First-principles data

With DFT-r2SCAN, we obtain for Hf3Rh4 (space group R-3) a volume of 17 Å³ per atom.

Calculations on F6MnPd2 (space group R3) (element: Pd) with r²SCAN+U+V yield a mean U by linear response in r2SCAN of 4.78 eV and a mean V to the ligands by linear response in r2SCAN of 1.22 eV.

With DFT-PBE, we obtain for AlMgO4Sc (space group P2/m) a magnetic moment of 0.0 μB per atom.

With DFT-r2SCAN, we obtain for NH4FeCl3 (space group Cm) a largest atomic moment of 3.59 μB.